DFT results

formula; case; method; remark; initial-state Ga 1s core-level shift (CLS) from the mean Ga binding energy in the defect-free film [eV]; Ga 1s binding energy shift in the initial-state approximation, relative to the same atom without the defect [eV]
amorphous In-Ga-Zn-O (In:Ga:Zn = 1:4:1); "Ga atom (bonded to 5 O; 3.33 Å from the defect) at an O vacancy holding two H (charge 0; as two H on metals; the missing O was bonded to 3 Ga and 1 Zn; nearest metals Ga at 1.7 Å, Ga at 2.0 Å, Ga at 2.4 Å, Zn at 2.7 Å and Ga at 3.5 Å)"; r²SCAN; "not checked against measurements; a learned potential made the glass; with the core hole its sign may differ"; -0.30; -0.14
Ga2O3 with an amorphous structure; "Ga atom (bonded to 5 O; 3.84 Å from the defect) at interstitial H (charge -1; as H on metal; nearest metals Ga at 1.5 Å, Ga at 2.6 Å, Ga at 2.6 Å, Ga at 2.7 Å and Ga at 3.4 Å)"; r²SCAN; "not checked against measurements; a learned potential made the glass; usually not the lowest form at this charge; without the cell's charged background, about 0.2 eV higher per unit of positive charge; with the core hole its sign may differ"; 0.06; -0.01
amorphous In-Ga-O with In:Ga = 1:5; "Ga atom (with a share of the trapped electrons; neighbours O at 1.90, 1.96 and 2.08 Å; nearest metal In at 2.66 Å; 1.69 Å from the defect) at an O vacancy holding one H (charge -1; as H on metal; the missing O was bonded to 1 In and 2 Ga; nearest metals Ga at 1.7 Å, In at 1.9 Å, Ga at 2.1 Å, Ga at 3.1 Å and Ga at 3.6 Å)"; r²SCAN; "not checked against measurements; a learned potential made the glass; metals trap two of the electrons, and in HSE06 such forms are almost never as stable as charge +1; without the cell's charged background, about 0.2 eV higher per unit of positive charge; with the core hole its sign may differ"; 0.35; -0.42
amorphous In-Ga-O with In:Ga = 2:1; "Ga atom (bonded to 6 O; to 4 O without the defect; 3.72 Å from the defect) at interstitial H (charge -1; as H on metal; nearest metals In at 1.8 Å, In at 2.0 Å, Ga at 2.4 Å, Ga at 3.3 Å and Ga at 3.6 Å)"; r²SCAN; "not checked against measurements; a learned potential made the glass; usually not the lowest form at this charge; without the cell's charged background, about 0.2 eV higher per unit of positive charge; with the core hole its sign may differ"; -0.21; -0.12
amorphous Ga-Zn-O with Ga:Zn = 1:1; "Ga atom (bonded to 4 O; 3.43 Å from the defect) at interstitial H (charge -1; as a hydroxyl; nearest metals Zn at 2.4 Å, Zn at 2.4 Å, Zn at 2.5 Å, Zn at 2.6 Å and Ga at 2.7 Å)"; r²SCAN; "not checked against measurements; a learned potential made the glass; metals trap two of the electrons; includes a lasting rearrangement of the glass; without the cell's charged background, about 0.2 eV higher per unit of positive charge; with the core hole its sign may differ"; 0.21; -0.15
amorphous Ga-Zn oxide (Ga:Zn = 5:1); "Ga atom (bonded to 5 O; 3.36 Å from the defect) at an O vacancy holding one H (charge -1; as H on metal; the missing O was bonded to 3 Ga and 1 Zn; nearest metals Ga at 1.6 Å, Ga at 1.7 Å, Ga at 2.3 Å, Zn at 2.6 Å and Ga at 3.4 Å)"; r²SCAN; "not checked against measurements; a learned potential made the glass; metals trap two of the electrons; without the cell's charged background, about 0.2 eV higher per unit of positive charge; with the core hole its sign may differ"; -0.05; -0.08
amorphous In-Ga-O with In:Ga = 1:1; "Ga atom (bonded to 4 O; 3.95 Å from the defect) at an O vacancy holding one H (charge -1; as H on metal; the missing O was bonded to 3 In and 1 Ga; nearest metals In at 1.6 Å, Ga at 1.7 Å, In at 2.4 Å, In at 2.4 Å and Ga at 3.6 Å)"; r²SCAN; "not checked against measurements; a learned potential made the glass; metals trap two of the electrons, and in HSE06 such forms are almost never as stable as charge +1; without the cell's charged background, about 0.2 eV higher per unit of positive charge; with the core hole its sign may differ"; 0.53; -0.06
amorphous In-Ga-Zn-O (In:Ga:Zn = 2:1:3); "Ga atom (bonded to 5 O; 2.99 Å from the defect) at an O vacancy (charge +2; the missing O was bonded to 2 In and 1 Zn; nearest metals In at 2.3 Å, In at 2.5 Å, Zn at 2.8 Å, Ga at 2.9 Å and Ga at 3.0 Å)"; r²SCAN; "not checked against measurements; a learned potential made the glass; without the cell's charged background, about 0.2 eV higher per unit of positive charge; with the core hole its sign may differ"; 0.09; -0.27